{"compound": "O14 Pb3 Si5 Zn1", "space_group": "P321, no. 150", "method": "r²SCAN+U, scaled to measurement", "energy of Mn²⁺'s emission from r2SCAN+U [eV]": 1.71}
{"compound": "Cl3 Mg1 Tl1", "space_group": "Pnma, no. 62", "method": "r²SCAN+U, scaled to measurement", "energy of Mn²⁺'s emission from r2SCAN+U [eV]": 1.80}